First-principles data

Y8Ti (I4/mmm), (101) surface, 8.8 Å film | LDA (remark: doubtful: it includes the strain energy of another functional's geometry) | γ$_{surf}$: 1.18 J/m2
alpha-LiMgN (No. 216), point defect Pb$_\text{Li}$, 1-in-16 replacement | r²SCAN (remark: doubtful: the moment doesn't fit the electron count, so bands are partly filled on this k-mesh) | total magnetization of the cell: 0.778 μ_B | maximum local spin moment: 0.049 μ_B
Cu2InMnSe4 (I-42m), Ti substituting for Mn, 1 in 4 | HSE06 | total magnetization of the cell: 13 μ_B | maximum local spin moment: 4.429 μ_B
Ir$_2$Cu$_3$Al$_3$ (No. 156) | vdW-DF | DOS within ~0.4 eV of E$_F$: 0.366 states/eV per atom